Computed values

Compound, Symmetry, System, Method, Electron work function [eV]
Au7CdAl2, I4/mmm, (114) surface, r2SCAN, 4.7